When Fm-3m NaCl(100) on Fdd2 Sr3As4(110) is calculated with r2SCAN+rVV10, the work of separation W_sep is 0.309 J m⁻², the shortest interatomic distance across the interface is 2.96 Å and the dipole potential step across the interface is -0.539 eV.
When the cubic FeRh (100)/tetragonal YSi2 (001) interface is calculated with r2SCAN+rVV10, the work of separation W_sep is 4.20 J m⁻², the shortest interatomic distance across the interface is 2.25 Å and the ΔΦ (FeRh relative to YSi2) is -0.357 eV.